First-principles data

DFT (PBE) run on Ge1 Si5 Sn4 (R3m), phosphorus substitutional on silicon (site 4 of 5), doped with 6.67% phosphorus (remark: doubtful) finished: density of states within about 0.4 eV of the Fermi level = 0.145 states/eV per atom
r2SCAN meta-GGA run on MnFe6 (C2/m), (100) surface, 8.7 Å film finished: net magnetic moment = 2.43 μB per atom
DFT (PBEsol) run on Ni1 Ru1 Si2 (P2_1) finished: calculated gap between filled and empty levels = 0.000 eV
DFT-LDA run on Hf1 O8 Ti2 Zr1 (P2) (remark: doubtful: it includes the strain energy of another functional's geometry) finished: formation energy = -3.58 eV per atom
GFN1-xTB (tight binding) run on C5 Si4 Ta1 (P3m1), boron substitutional on carbon (site 5 of 5), 1 in every 20 substituted finished: density of states within about 0.4 eV of the Fermi level = 0.255 states/eV per atom
HSE06 hybrid DFT run on (100) Si1 Sn1 surface (Imm2), 8.4-Å-thick slab passivated with hydrogen finished: calculated band gap = 1.73 eV
PET-OMat-S (machine-learned potential) run on HgZnSSe (R3m), neutral Hg vacancy, 28-atom cell, from the pure elements finished: formation energy = 1.22 eV
DFT (PBE) run on (110) Fe2 Pd1 Pt1 surface (P4/mmm), 7.7 Å thick film finished: mean distance to the nearest neighbour = 2.619 Å, distance between the film's outermost nuclei = 5.843 Å, shortest distance between two atoms = 2.583 Å
PBEsol+D3 run on O1 S3 Zn4 (P-43m) finished: shear modulus (Hill average) = 34.05 GPa, Young's modulus (Hill average) = 92.20 GPa, energy of mixing from ZnO and ZnS in the F-43m structure = 68.90 meV/atom, Poisson's ratio (Hill average) = 0.354, longitudinal speed of sound in a polycrystal = 5.750 km/s, transverse speed of sound in a polycrystal = 2.733 km/s
DFT (PBEsol) run on Hg1 S4 Zn3 (P-43m) finished: density = 5.273 g/cm³, mean distance to the nearest neighbour = 2.357 Å, lattice constant a = 5.488 Å, mean distance from Zn to its 4 nearest neighbours = 2.335 Å, mean distance from Hg to its 4 nearest neighbours = 2.512 Å
vdW-DF run on FeCoNi (P2/m), (001) surface, 6.1 Å film finished: work function = 4.68 eV
PET-OMat-S (machine-learned potential) run on C1 N3 Ti8 (Cmmm) finished: shear modulus (Hill average) = 120.7 GPa, Young's modulus (Hill average) = 300.0 GPa, Poisson's ratio (Hill average) = 0.243, longitudinal speed of sound in a polycrystal = 8.609 km/s, transverse speed of sound in a polycrystal = 5.017 km/s, elastic Debye temperature = 711.8 K
DFT (PBE) run on Al1 As3 B4 Sb2 (Imm2) finished: mean electron effective mass = 0.33 electron masses
HSE06 hybrid DFT run on Al1 B1 P2 (P-4m2) finished: calculated band gap = 1.36 eV
r2SCAN meta-GGA run on C3 Pt2 Si3 Sn2 (P3m1), nitrogen substitutional on carbon (next to 1 Si), 1 in every 12 substituted finished: density of states within about 0.4 eV of the Fermi level = 0.201 states/eV per atom
DFT (PBE) run on (100) C1 Hf2 Mo2 N1 surface (Cmmm), 3.5 Å thick film (remark: doubtful: it includes the strain energy of another functional's geometry) finished: surface energy = 2.20 J/m²